Calculated properties

compound; space group; theory; magnetization M [μB/atom]
cubic Ru2ZrIn; Fm-3m; DFT-PBE; 0.0
cubic Cs3LaCl6; Fm-3m; r²SCAN0; 0.0